| formula | symmetry | case | method | remark | result |
|---|---|---|---|---|---|
| triclinic CuNi7S16 | #2 | - | HSE06 | the magnetic order is undecided | largest atom-resolved magnetic moment 1.52 Bohr magnetons; spontaneous magnetization 0.03 T |
| Na2ZnSnS4 | I-4 | - | r2SCAN | - | hydrogenic donor ionization energy E_D 100.6 meV; orbit radius of a donor electron in the hydrogenic model 9.6 angstrom; static dielectric constant for point-charge screening 7.6 |
| GdH2Cl | R-3m | - | r²SCAN+rVV10 | - | V/N 14.8 Å^3/atom |
| rhombohedral Co3GaSnS2(01-15) surface | #166 | NSP calculation | r²SCAN+rVV10 | - | surface energy σ 1.19 J m⁻² |